Computed values

Calculations on the reaction Si-O + H2 → Si-H + H-O of one molecule with one Si-O bond in amorphous Si44O66 cell representing SiOₓ at x = 1.5 (single site selected for low ETS, d(Si–O) = 1.66 Å, θ(Si–O–Si) = 147°, attacked Si bonded to 2 O + 2 Si, leaving O to 2 Si) with PBE0-D3(BJ) on r2SCAN+rVV10 geometries (remark: barely checked against measurements; the glass is a bond-switching model; probably about 0.2 eV too low, to judge by coupled cluster on molecules) yield a transition-state energy relative to the gas-phase molecule and pristine glass of 1.78 eV and a reaction barrier measured from the molecule's most stable state beside the bond of 1.94 eV.
With r2SCAN+rVV10, we obtain for the reaction Si-O + NH3 → Si-NH2 + H-O of one molecule with one Si-O bond in a-SiO2 after densification (with the molecule sitting beside a single 1.63 Å bond picked because its product lies low, unreacted, with 4 O on the attacked Si and 2 Si on the leaving O at 138° to the bond) (remark: the glass is a bond-switching model; other bonds change too) a distance between the attacked Si and the leaving O of 1.62 angstrom, a Si–N_mol distance at the attacked Si of 3.09 angstrom, a distance between the N of the molecule and the transferred H of 1.01 angstrom and a distance between the leaving O and the transferred H of 3.43 angstrom.